[r²SCAN] H solute atom at the [1-10]-axis Σ11 symmetric tilt CSL boundary on the (113) plane of fcc Ir, Γ = 1/0.86 atoms/nm² (remark: not checked against measurements): segregation energy of the interstitial solute to the free surface, referenced to an interstitial site in bulk Ir, most favourable site on either fracture surface (negative favours segregation) = -1.89 eV
[r2SCAN+rVV10] interfacial H in the Ir(111)/two-layer graphene coincidence supercell, one solute atom per 0.83 nm², matched at 13:16 surface cells, rotated by 13.9°, graphene strained by -0.5% and -0.5% (remark: not checked against measurements; an idealized interface, with no sites tried inside the graphene): free-surface segregation energy from an interstitial site in bulk Ir (negative if bound) (solute on the graphene fracture surface) = 0.45 eV